(010)-oriented orthorhombic Ti<sub>3</sub>Sn surface, Sn-terminated, with Ti beneath / r2SCAN / atom-projected moment m of the Ti atoms closest to the surface: 1.30 μ_B
HP2-silicon disulfide, S interstitial (S<sub>i</sub>) / r²SCAN with HSE06 band edges / number of unpaired electrons per defect of charge +1: 1 / number of unpaired electrons per defect of charge 0: 0.00 / number of unpaired electrons per defect of charge -2: 0.00
(011)-oriented orthorhombic ScVPt<sub>2</sub>Sn<sub>2</sub> surface (Pmn2<sub>1</sub>), Sn-terminated, with ScPtSn beneath and, on the other side, Sc-terminated, with Pt beneath / r2SCAN / average surface energy of the two slab faces: 1.56 J m-2 / mean direction-averaged surface stress (tensile positive): -0.1 N/m
(001)-oriented tetragonal AgCuZnSnTe<sub>4</sub> surface (I-4), AgCu-terminated, with 2 Te beneath / r²SCAN+rVV10 / work function: 4.73 eV
rhombohedral SrCaTeSe (R3m), substitutional N impurity at the Se site (N<sub>Se</sub>) / r²SCAN+rVV10 with HSE06 band edges (remark: further charges may be stable) / number of unpaired electrons per defect of charge 0: 1 / number of unpaired electrons per defect of charge -1: 0.00
dolerophanite (copper oxysulfate), (11-1) slab, terminated by half a plane of Cu, with O, O, S and CuO<sub>2</sub> beneath, from the bulk band edges / HSE06 / ionization potential (IP): 7.95 eV
monoclinic BaAs<sub>2</sub>O<sub>6</sub> (C2/c), substitutional K impurity at the Ba site (K<sub>Ba</sub>) / r²SCAN with HSE06 band edges (remark: further charges may be stable) / number of unpaired electrons per defect of charge 0: 1 / number of unpaired electrons per defect of charge -1: 0.00
(114)-oriented orthorhombic Ba<sub>3</sub>Cu<sub>2</sub>O<sub>5</sub> surface (Immm), Cu-terminated, with BaO beneath / r2SCAN / atom-projected moment m of the Cu atoms closest to the surface: 0.01 μ_B
2H-WS2 (P63/mmc), N on S's site next to interstitial H / HSE06 / binding energy of the complex (E<sub>F</sub> at the VBM, isolated defects minus complex): 2.79 eV / binding energy of the complex (E<sub>F</sub> at midgap, isolated defects minus complex): 3.01 eV / binding energy of the complex (E<sub>F</sub> at the CBM, isolated defects minus complex): 2.19 eV / binding energy of the complex (neutral defects, isolated defects minus complex): 3.81 eV
(001)-oriented monoclinic Ge(SO<sub>3</sub>)<sub>2</sub> surface (P2<sub>1</sub>/c), terminated by half a plane of O, with S, O, O, Ge, O, O, S and 2 O beneath / r2SCAN / energy of occupied surface states above the valence band maximum: 1.06 eV / isotropic surface stress f (tensile positive): 0.7 N/m
Zn<sub>0.25</sub>Ni<sub>0.75</sub>CO<sub>3</sub> (R-3c), randomly mixed alloy / HSE06 / calculated band gap: 5.28 eV
BAs, W migration by the interstitial mechanism, zinc-blende, charge 0 / RPA+ on HSE06's orbitals (remark: In r2SCAN the search met a form with two or more host atoms on other elements' sites, 2.8 eV under the path's top; r2SCAN's value in the smaller cell, where this and the later corrections are taken, differs from the larger cell's by 0.29 eV; this method missed its lab check) / E<sub>m</sub> (3D): 3.39 eV
(10-10)-oriented hexagonal LaPtIn surface (P-62m), La-terminated, with Pt beneath / r2SCAN / outward relaxation of surface La atoms relative to the slab center: -0.21 Å
SrSc3(BO3)4 (R32), (01-12) surface, ending in half a plane of O over ScB, half a plane of O and O / r2SCAN / work function: 6.11 eV
triclinic MgGe<sub>2</sub>O<sub>5</sub> (P-1), Ge on the Mg site (Ge<sub>Mg</sub>) / HSE06 (remark: further charges may be stable) / trap level E<sub>t</sub> − E<sub>v</sub> (0/+2): 3.23 eV / trap depth E<sub>c</sub> − E<sub>t</sub> (0/+2): 1.43 eV
zircon (ZrSiO<sub>4</sub>), pair made of a substitutional P impurity at the Si site and a substitutional N impurity at the O site (P<sub>Si</sub>–N<sub>O</sub>) / HSE06 (remark: N_O–P_Si(+6) may not be converged; shallow levels aren't counted) / highest charge state in which the defect is stable: 6 e
(010)-oriented orthorhombic Cs<sub>2</sub>Au<sub>2</sub>SnS<sub>4</sub> surface (Fddd), terminated by 2 S, with Cs<sub>2</sub>Au<sub>2</sub>Sn beneath, from the bulk band edges / HSE06 / ionization potential (IP): 6.10 eV
tetragonal Sr<sub>2</sub>CuGaO<sub>3</sub>S (P4/nmm), S-site vacancy (V<sub>S</sub>), under the most favorable growth conditions for the defect / r²SCAN with HSE06 band edges (remark: further charges may be stable) / E<sub>f</sub>(q = 0, E<sub>F</sub> = E<sub>VBM</sub>): 1.78 eV
monoclinic Nb<sub>2</sub>PtSe<sub>7</sub> (C2/m) / r²SCAN+rVV10 / volume per atom: 22.2 Å^3/atom
tetragonal ordered Hf<sub>0.75</sub>Zr<sub>0.25</sub>O<sub>2</sub> (I-42m), Hf interstitial (Hf<sub>i</sub>) / r²SCAN with HSE06 band edges (remark: further charges may be stable) / trap level E<sub>t</sub> − E<sub>v</sub> (+2/+4): 4.00 eV / trap depth E<sub>c</sub> − E<sub>t</sub> (+2/+4): 2.15 eV / trap level E<sub>t</sub> − E<sub>v</sub> (+1/+2): 4.58 eV / trap depth E<sub>c</sub> − E<sub>t</sub> (+1/+2): 1.57 eV / trap level E<sub>t</sub> − E<sub>v</sub> (0/+1): 4.61 eV / trap depth E<sub>c</sub> − E<sub>t</sub> (0/+1): 1.54 eV
W<sub>0.048</sub>Hf<sub>0.952</sub>Se<sub>2</sub> (P-3m1), randomly mixed alloy / HSE06 / calculated band gap: 0.74 eV
(10-11)-oriented rhombohedral Sc<sub>4</sub>N<sub>3</sub> surface (R-3m), Sc-terminated, with N, Sc, Sc, N and N beneath / r2SCAN / surface energy σ: 2.45 J m-2
zinc-blende HgSe (F-43m), (111) surface, ending in Se over Hg / r²SCAN+rVV10 / work function: 6.44 eV
(10-10)-oriented hexagonal ThCoSn surface (P-62m), Sn-terminated, with Co beneath / r2SCAN / work function: 4.42 eV